First-principles data

crystal & space group & system & method & D(E) averaged from about 0.2 eV below to about 0.2 eV above E_F [states/eV per atom] \\
\hline
ZrRh3Ge2 & P63/mmc & (10-10) surface, 11.0 Å film & HSE & 0.317 \\